Ca<sub>3</sub>Ga<sub>2</sub>Ge<sub>2</sub> (C2/m) was studied in r2SCAN meta-GGA, where its Ca 3d partial density of states at the Fermi level per eV per Ca atom equals 0.25, its Ga 4s partial density of states at the Fermi level per eV per Ga atom equals 0.015, its Ga 4p partial density of states at the Fermi level per eV per Ga atom equals 0.30, its Ge 4s partial density of states at the Fermi level per eV per Ge atom equals 0.019 and its Ge 4p partial density of states at the Fermi level per eV per Ge atom equals 0.26.

W<sub>2</sub>Rh<sub>3</sub>Pt<sub>3</sub> (Pm) was studied in r2SCAN meta-GGA, where its W 5d partial density of states at the Fermi level per eV per W atom equals 1.12, its Rh 4d partial density of states at the Fermi level per eV per Rh atom equals 1.05 and its Pt 5d partial density of states at the Fermi level per eV per Pt atom equals 0.58.

LaPtCuGa<sub>2</sub> (P4/nmm) was studied in r2SCAN meta-GGA, where its La 5d partial density of states at the Fermi level per eV per La atom equals 0.99, its La 4f partial density of states at the Fermi level per eV per La atom equals 0.10, its Pt 5d partial density of states at the Fermi level per eV per Pt atom equals 0.29, its Cu 3d partial density of states at the Fermi level per eV per Cu atom equals 0.15, its Ga 4s partial density of states at the Fermi level per eV per Ga atom equals 0.051 and its Ga 4p partial density of states at the Fermi level per eV per Ga atom equals 0.64.

Ca<sub>2</sub>IrPdN (P4/mmm) was studied in r2SCAN meta-GGA, where its Ca 3d partial density of states at the Fermi level per eV per Ca atom equals 0.17, its Ir 5d partial density of states at the Fermi level per eV per Ir atom equals 0.50, its Pd 4d partial density of states at the Fermi level per eV per Pd atom equals 0.16 and its N 2p partial density of states at the Fermi level per eV per N atom equals 0.20.

BaPt2SnSb (P4/nmm) was studied in r2SCAN meta-GGA, where its Ba 5d partial density of states at the Fermi level per eV per Ba atom equals 0.49, its Pt 5d partial density of states at the Fermi level per eV per Pt atom equals 0.32, its Sn 5s partial density of states at the Fermi level per eV per Sn atom equals 0.048, its Sn 5p partial density of states at the Fermi level per eV per Sn atom equals 0.36, its Sb 5s partial density of states at the Fermi level per eV per Sb atom equals 0.037 and its Sb 5p partial density of states at the Fermi level per eV per Sb atom equals 0.55.

ScCo4Sn2Ge4 (I-42m) was studied in r2SCAN meta-GGA, where its Sc 3d partial density of states at the Fermi level per eV per Sc atom equals 0.60, its Co 3d partial density of states at the Fermi level per eV per Co atom equals 0.69, its Sn 5s partial density of states at the Fermi level per eV per Sn atom equals 0.016, its Sn 5p partial density of states at the Fermi level per eV per Sn atom equals 0.20, its Ge 4s partial density of states at the Fermi level per eV per Ge atom equals 0.042 and its Ge 4p partial density of states at the Fermi level per eV per Ge atom equals 0.18.

Ta<sub>2</sub>Fe<sub>3</sub>Si (P6<sub>3</sub>/mmc) was studied in r2SCAN meta-GGA, where its Ta 5d partial density of states at the Fermi level per eV per Ta atom equals 1.25, its Fe 3d partial density of states at the Fermi level per eV per Fe atom equals 0.93 and its Si 3p partial density of states at the Fermi level per eV per Si atom equals 0.16.

Ba<sub>2</sub>Pd<sub>2</sub>Si (Fdd2) was studied in r2SCAN meta-GGA, where its Ba 5d partial density of states at the Fermi level per eV per Ba atom equals 0.14, its Pd 4d partial density of states at the Fermi level per eV per Pd atom equals 0.030 and its Si 3p partial density of states at the Fermi level per eV per Si atom equals 0.070.

Within r2SCAN meta-GGA, Ta<sub>4</sub>GaSi (P4/mcc) is found to have a Ta 5d partial density of states at the Fermi level per eV per Ta atom of 0.67, a Ga 4s partial density of states at the Fermi level per eV per Ga atom of 0.011, a Ga 4p partial density of states at the Fermi level per eV per Ga atom of 0.078 and a Si 3p partial density of states at the Fermi level per eV per Si atom of 0.058.

Within r2SCAN meta-GGA, LaIrCuGa<sub>2</sub> (P4/nmm) is found to have a La 5d partial density of states at the Fermi level per eV per La atom of 0.69, a La 4f partial density of states at the Fermi level per eV per La atom of 0.087, an Ir 5d partial density of states at the Fermi level per eV per Ir atom of 0.26, a Cu 3d partial density of states at the Fermi level per eV per Cu atom of 0.13, a Ga 4s partial density of states at the Fermi level per eV per Ga atom of 0.054 and a Ga 4p partial density of states at the Fermi level per eV per Ga atom of 0.48.

Mg<sub>2</sub>Ru<sub>5</sub>AlP<sub>2</sub> (P4/mbm) was studied in r2SCAN meta-GGA, where its Ru 4d partial density of states at the Fermi level per eV per Ru atom equals 0.93, its Al 3p partial density of states at the Fermi level per eV per Al atom equals 0.16 and its P 3p partial density of states at the Fermi level per eV per P atom equals 0.099.

La<sub>8</sub>Co<sub>3</sub>Pt<sub>2</sub> (C2/m) was studied in r2SCAN meta-GGA, where its La 5d partial density of states at the Fermi level per eV per La atom equals 0.75, its La 4f partial density of states at the Fermi level per eV per La atom equals 0.064, its Co 3d partial density of states at the Fermi level per eV per Co atom equals 0.25 and its Pt 5d partial density of states at the Fermi level per eV per Pt atom equals 0.088.

Within r2SCAN meta-GGA, Ba<sub>2</sub>MgRuO<sub>6</sub> (Fm-3m) is found to have a Ba 5d partial density of states at the Fermi level per eV per Ba atom of 0.098, a Ru 4d partial density of states at the Fermi level per eV per Ru atom of 2.03 and an O 2p partial density of states at the Fermi level per eV per O atom of 0.53.

Nb2W6Mo3 (C2/m) was studied in r2SCAN meta-GGA, where its Nb 4d partial density of states at the Fermi level per eV per Nb atom equals 0.41, its W 5d partial density of states at the Fermi level per eV per W atom equals 0.35 and its Mo 4d partial density of states at the Fermi level per eV per Mo atom equals 0.38.

Within r2SCAN meta-GGA, AgAu<sub>7</sub>Ga<sub>2</sub> (I4/mmm) is found to have an Ag 4d partial density of states at the Fermi level per eV per Ag atom of 0.041, an Au 5d partial density of states at the Fermi level per eV per Au atom of 0.10, a Ga 4s partial density of states at the Fermi level per eV per Ga atom of 0.11 and a Ga 4p partial density of states at the Fermi level per eV per Ga atom of 0.47.

MnPd3Pt3 (R-3) was studied in r2SCAN meta-GGA, where its Mn 3d partial density of states at the Fermi level per eV per Mn atom equals 0.26, its Pd 4d partial density of states at the Fermi level per eV per Pd atom equals 1.19 and its Pt 5d partial density of states at the Fermi level per eV per Pt atom equals 1.27.